Computed values

Task: estimate the SCAN result for hexagonal close-packed metallic rhodium.
Answer: density of states within about 0.2 eV of the Fermi level 1.521 states/eV per atom

Task: estimate the rVV10 result for the Ti-Ag compound Ti$_{3}$Ag (Pm$\bar{3}$n) (remark: doubtful: the average over energy may be far from the value at the Fermi level itself, and can even change the other way).
Answer: density of states within about 0.2 eV of the Fermi level 1.333 states/eV per atom

Task: estimate the DFT-PBEsol result for ordered Ta$_{0.5}$Nb$_{0.5}$N (P$\bar{6}$m2) (+3% biaxial (0001) strain at constant perpendicular cell length).
Answer: density of states within about 0.2 eV of the Fermi level 0.220 states/eV per atom, mean Fermi velocity 4.641 10⁵ m/s, energy relative to the unstrained cell 47.42 meV/atom and mean in-plane stress, positive in tension 22.79 GPa

Task: estimate the SCAN result for ordered Ge$_{1.5}$Si$_{0.5}$C (P3m1).
Answer: density of states within about 0.2 eV of the Fermi level 0.281 states/eV per atom

Q: What does DFT-r2SCAN give for the Zr-Mn compound ZrMn$_{2}$ (Fd$\bar{3}$m) (remark: doubtful)?
A: The density of states within about 0.2 eV of the Fermi level is 0.790 states/eV per atom, the spin polarisation near the Fermi level is -22.07 % and the largest spin moment on one atom is 3.074 μB.

Q: What does PBE+SOC give for the Ti-Ru-Al compound TiRu$_{2}$Al (Fm$\bar{3}$m) (keeping the TiNi$_{2}$Al lattice)?
A: The density of states within about 0.2 eV of the Fermi level is 0.788 states/eV per atom and the mean Fermi velocity is 3.643 10⁵ m/s.

Task: estimate the revPBE result for alpha-zirconium (P6$_{3}$/mmc) (ε = +1% along [0001], all other strain components zero).
Answer: density of states within about 0.2 eV of the Fermi level 1.037 states/eV per atom and mean Fermi velocity 2.859 10⁵ m/s

Q: What does PBE+D2 give for α-stannous oxide?
A: The density of states within about 0.2 eV of the Fermi level is 0.036 states/eV per atom.

Task: estimate the DFT-PBE result for rock-salt lanthanum monoantimonide (Fm$\bar{3}$m) (at a pressure of 0.5 GPa).
Answer: density of states within about 0.2 eV of the Fermi level 0.138 states/eV per atom

Task: estimate the DFT (LDA) result for the iron cobalt boride Fe$_{3}$CoB$_{4}$ (Pm) ([001] axis strained uniaxially by -1%).
Answer: density of states within about 0.2 eV of the Fermi level 0.700 states/eV per atom, spin polarisation near the Fermi level -65.29 % and largest spin moment on one atom 1.489 μB

Task: estimate the DFT-PBEsol result for FeCo3 (Cmmm) (-2.4% biaxial strain in the (001) plane) (remark: doubtful).
Answer: density of states within about 0.2 eV of the Fermi level 1.023 states/eV per atom and spin polarisation near the Fermi level -61.75 %

Q: What does DFT-PBE give for NbTiCSi (R3m)?
A: The density of states within about 0.2 eV of the Fermi level is 0.616 states/eV per atom and the mean Fermi velocity is 4.063 10⁵ m/s.

Task: estimate the DFT-r2SCAN result for Ti2TaVSi4 (Pmmm) (-0.75% uniaxial strain along [010]).
Answer: density of states within about 0.2 eV of the Fermi level 0.491 states/eV per atom, energy relative to the unstrained cell 0.388 meV/atom and uniaxial stress, positive in tension -1.060 GPa

Q: What does DFT-PBE give for the indium copper antimonide InCu$_{2}$Sb (P$\bar{6}$m2)?
A: The density of states within about 0.2 eV of the Fermi level is 0.321 states/eV per atom, the mean Fermi velocity is 9.726 10⁵ m/s, the Drude plasma energy (mean over directions) is 6.884 eV, the Drude plasma energy (in the basal plane) is 7.328 eV, the Drude plasma energy (along c) is 5.896 eV and the resistivity times mean free path, ρλ (mean over directions) is 11.05 10⁻¹⁶ Ω m².

Q: What does DFT-PBE give for GaAlNAs (P3m1) (-1% biaxial strain in the (0001) plane)?
A: The density of states within about 0.2 eV of the Fermi level is 0.113 states/eV per atom, the energy relative to the unstrained cell is 2.081 meV/atom and the mean in-plane stress, positive in tension is -1.956 GPa.

Task: estimate the DFT-PBEsol result for AgCoO4 (Amm2).
Answer: density of states within about 0.2 eV of the Fermi level 0.667 states/eV per atom

Task: estimate the DFT-PBE result for the strontium calcium cadmium oxide SrCaCd$_{2}$O$_{4}$ (P4/mmm).
Answer: density of states within about 0.2 eV of the Fermi level 0.096 states/eV per atom

Task: estimate the DFT-PBEsol result for CoBC (P-6m2).
Answer: density of states within about 0.2 eV of the Fermi level 1.033 states/eV per atom, spin polarisation near the Fermi level -87.54 % and largest spin moment on one atom 1.593 μB

Task: estimate the DFT-PBE result for CoHfGe$_{2}$Si$_{2}$ (R3m).
Answer: density of states within about 0.2 eV of the Fermi level 0.287 states/eV per atom

Q: What does DFT-PBE give for Nb4BCS2 (P-3m1)?
A: The density of states within about 0.2 eV of the Fermi level is 0.417 states/eV per atom.

Q: What does rev-vdW-DF2 give for the molybdenum tin selenide MoSnSe$_{4}$ (P$\bar{6}$m2) (keeping the MoReSe$_{4}$ lattice)?
A: The density of states within about 0.2 eV of the Fermi level is 0.359 states/eV per atom.

Q: What does SCAN give for HfSi (Cmmm)?
A: The density of states within about 0.2 eV of the Fermi level is 0.397 states/eV per atom.

Q: What does DFT-PBE give for tungsten digermanide (I4/mmm)?
A: The density of states within about 0.2 eV of the Fermi level is 0.269 states/eV per atom and the mean Fermi velocity is 4.648 10⁵ m/s.

Q: What does DFT-PBE give for ε-FeSi-type nickel monosilicide?
A: The density of states within about 0.2 eV of the Fermi level is 0.349 states/eV per atom.